DFT results

When PbZrSr₂O₆ in Pmma is calculated with r2SCAN, the calculated E_gap is 2.43 eV.